First-principles data

At the DFT-HSE06 level, the (010) surface of Mg3Se2S (Cc) (ending in Mg2SeS over Mg2SeS, from the bulk band edges) shows an ionization potential (IP) of 6.92 eV. At the DFT-HSE06 level, the (001) surface of Ag(AsF6)2 (P-1) (ending in F over F and AsF, from the bulk band edges) (remark: The electron affinity lies outside the usual range, so it may be wrong) shows an ionization potential (IP) of 11.77 eV.